Simulation summary

rev-vdW-DF2 gives antimony arsenide (space group No. 44) an energy of mixing from Sb and As in the Imma structure of -14.52 meV/atom.